DFT results

[DFT-LDA] AuAs (P4/nmm), constrained to the InAs lattice: density of states N(E) averaged over approximately EF ± 0.2 eV = 0.818 states/eV per atom, avg. Fermi velocity vF = 4.505 10⁵ m/s
[hybrid DFT (HSE06)] ordered MnIn0.5Ga0.5 (P4/mmm): density of states N(E) averaged over approximately EF ± 0.2 eV = 0.335 states/eV per atom, spin polarization ratio near the Fermi energy = -8.21 %, largest single-site spin moment (m_max) = 4.375 μ_B
[AM05] Hf2Al (P63/mmc): density of states N(E) averaged over approximately EF ± 0.2 eV = 0.841 states/eV per atom
[HSEsol] ScSb (P63/mmc), at a pressure of 2 GPa: density of states N(E) averaged over approximately EF ± 0.2 eV = 0.155 states/eV per atom, avg. Fermi velocity vF = 5.957 10⁵ m/s
[DFT-LDA] Ga2At3 (I41/amd) (remark: doubtful: the k-mesh, or the interpolation on it, may be too coarse): density of states N(E) averaged over approximately EF ± 0.2 eV = 0.148 states/eV per atom
[r2SCAN+SOC] Mo6AlGe (Pm-3): density of states N(E) averaged over approximately EF ± 0.2 eV = 0.461 states/eV per atom
[rVV10] ZrAuCl6 (P-1), -2% biaxial strain in the (010) plane: density of states N(E) averaged over approximately EF ± 0.2 eV = 0.588 states/eV per atom, E_strained − E_unstrained = 4.563 meV atom⁻¹, ⟨σ∥⟩ (tension positive) = -1.478 GPa
[optB88-vdW] ordered ScP0.25As0.75 (Cmmm), ε = +3% along [010], all other strain components zero: density of states N(E) averaged over approximately EF ± 0.2 eV = 0.127 states/eV per atom
[DFT (PBEsol)] Cd2PbZnSTe3 (Amm2), on the lattice of Cd2HgZnSTe3: density of states N(E) averaged over approximately EF ± 0.2 eV = 0.271 states/eV per atom
[r2SCAN+rVV10] ordered Zr2Ge0.5Si0.5 (I422): density of states N(E) averaged over approximately EF ± 0.2 eV = 0.440 states/eV per atom
[DFT (PBEsol)] trigonal BaSi2 (P-3m1): density of states N(E) averaged over approximately EF ± 0.2 eV = 0.380 states/eV per atom, avg. Fermi velocity vF = 5.868 10⁵ m/s
[HSEsol] Sc3Cu2 (I4/mmm), at a pressure of 4 GPa: density of states N(E) averaged over approximately EF ± 0.2 eV = 0.784 states/eV per atom
[hybrid DFT (HSE06)] Ba2CuN2 (I4/mmm), on the lattice of Ca2CuN2: density of states N(E) averaged over approximately EF ± 0.2 eV = 0.265 states/eV per atom
[r2SCAN+SOC] AuZn2Ga (P4/mmm): density of states N(E) averaged over approximately EF ± 0.2 eV = 0.269 states/eV per atom
[r2SCAN+SOC] InGa3BBi5 (R3m): density of states N(E) averaged over approximately EF ± 0.2 eV = 0.125 states/eV per atom
[rVV10] ZrMoS2Te2 (P3m1): density of states N(E) averaged over approximately EF ± 0.2 eV = 0.444 states/eV per atom
[DFT (r2SCAN)] YFe2Ga2C (P4/mmm), +3% biaxial strain in the (001) plane: density of states N(E) averaged over approximately EF ± 0.2 eV = 0.631 states/eV per atom, E_strained − E_unstrained = 29.01 meV atom⁻¹, ⟨σ∥⟩ (tension positive) = 10.77 GPa
[DFT-LDA] Sc2ZrPdCu2Al3 (Amm2): density of states N(E) averaged over approximately EF ± 0.2 eV = 0.736 states/eV per atom
[r2SCAN+rVV10] C40 TiSi2 (P6222): density of states N(E) averaged over approximately EF ± 0.2 eV = 0.379 states/eV per atom
[r2SCAN+SOC] HfNbRuZn (I4/mmm), [001]–[110] shear strain: +2.25%: density of states N(E) averaged over approximately EF ± 0.2 eV = 0.694 states/eV per atom, E_strained − E_unstrained = 1.593 meV atom⁻¹, shear stress τ = 1.413 GPa
[vdW-DF-cx] Ti3PtB4 (Pmmm): density of states N(E) averaged over approximately EF ± 0.2 eV = 0.339 states/eV per atom
[DFT (PBEsol)] SrIr5 (P6/mmm): density of states N(E) averaged over approximately EF ± 0.2 eV = 1.383 states/eV per atom, isotropic shear modulus μ (Hill approximation) = 78.83 GPa, Young's modulus (Voigt–Reuss–Hill average) = 211.7 GPa, stiffness matrix element C11 = 286.1 GPa, stiffness matrix element C12 = 163.8 GPa, stiffness matrix element C13 = 175.5 GPa
[r2SCAN+SOC] Au2In2SnSb (R3m): density of states N(E) averaged over approximately EF ± 0.2 eV = 0.309 states/eV per atom
[DFT (r2SCAN)] SrRh3Sn2 (P6mm) (remark: doubtful): density of states N(E) averaged over approximately EF ± 0.2 eV = 0.393 states/eV per atom